Calculated properties

Crystal; Symmetry; System; Functional; Result
VPd7; I4/mmm; -; HISS; lowest ω_opt(Γ) (< 0 if imaginary) 88.75 cm-1
YAgS2; C2; -; r2SCAN meta-GGA; "lowest ω_opt(Γ) (< 0 if imaginary) 42.74 cm-1; isotropic average of the lattice thermal conductivity tensor at room temperature 1.177 W/mK; orientation-averaged phonon thermal conductivity at room temperature for isotopically pure material 1.179 W/mK"
ordered Ga0.25Al0.75Sb0.75As0.25; Pmm2; -; HSE06 hybrid DFT; lowest ω_opt(Γ) (< 0 if imaginary) 65.11 cm-1
Si; Ia-3; +3% uniaxial deformation along [001]; modified Tersoff (force field); lowest ω_opt(Γ) (< 0 if imaginary) 113.9 cm-1